DFT results

DFT-r2SCAN predicts that orthorhombic Hf$_{2}$ZnN (No. 63) has a redness a* less yellowness b* of -3.4.

DFT-r2SCAN predicts that orthorhombic Rh$_{2}$ZrSi (No. 62) has a redness a* less yellowness b* of -0.4.

DFT-r2SCAN predicts that monoclinic HfZr$_{2}$C$_{2}$ (No. 15) has a redness a* less yellowness b* of -7.2.

DFT-r2SCAN gives hexagonal Sc$_{4}$InN$_{3}$ (No. 194) a redness a* less yellowness b* of -11.3.

DFT-r2SCAN predicts that tetragonal CaPdBi$_{2}$ (No. 129) has a redness a* less yellowness b* of -27.5.

DFT-r2SCAN gives Hf5Ge3 (P63/mcm) a redness a* less yellowness b* of -6.5.

DFT-r2SCAN gives tetragonal Ti$_{3}$BiTe (No. 129) (wavelength: 633, thickness: 10) a redness a* less yellowness b* of -2.4.